DFT results

DD-PBE0 on HSE06 geometries predicts that the (V_{Al} + Zr_{Al}) complex in w-aluminium nitride (charge +1, spin 3/2, about Cs symmetry, nucleus: Al with 4 N at 1.88 to 1.89 Å, 1.89 Å from the atom with the most spin, mean of 2 alike) (remark: the ground state is unsure; the isotropic part lacks core polarization) has a ²⁷Al isotropic hyperfine coupling constant of -8.42 MHz and a ²⁷Al anisotropic hyperfine constant b (A∥ = a + 2b) of 0.47 MHz.